{"formula": "CdZn4SSe4", "sg": "R3m", "xc": "PBE", "minimum optical phonon frequency ω_min at the Γ point (imaginary modes negative) [cm⁻¹]": 30.04}
{"formula": "FeSb", "sg": "P63/mmc", "case": "spins alternating (0001) planes", "xc": "LAK", "DOS within ~0.4 eV of E_F [states/eV per atom]": 0.651, "largest atomic spin magnetic moment [μB]": 2.172}
{"formula": "ZrGeO4", "sg": "Cmmm", "xc": "PBEsol", "hole effective mass (harmonic mean over directions) [m_0]": 1.697}
{"formula": "Pd3Ni4", "sg": "R-3m", "case": "no spin", "xc": "LDA", "remark": "doubtful: it includes the strain energy of another functional's geometry", "total energy relative to the FM-initialised calculation [meV per Ni atom]": 38.64}
{"formula": "ordered Cd0.2Zn0.8S", "sg": "P3m1", "case": "-1% biaxial strain in the (0001) plane", "xc": "SevenNet-l3i5+D3(BJ) (machine-learned potential)", "elastic strain energy [meV per atom]": 1.629, "⟨σ_∥⟩ (tension positive) [GPa]": -1.285}
{"formula": "graphite (C)", "sg": "P6_3/mmc", "case": "+3% biaxial strain in the (0001) plane, other dimensions held", "xc": "rVV10", "remark": "without LO-TO splitting", "ω_max(Γ) [cm⁻¹]": 1358, "experiment": "unstrained C (hexagonal graphite, P63/mmc): highest zone-centre phonon 1588 cm⁻¹ (298 K, E1u mode, infrared-active, infrared reflectance)"}
{"formula": "beta-InSe", "sg": "P6_3/mmc", "xc": "PBE+D3(BJ)", "mean atomic volume [Å^3/atom]": 29.5}
{"formula": "Cd3Mg3S5Se", "sg": "P3m1", "xc": "PBEsol", "bulk modulus B [GPa]": 58}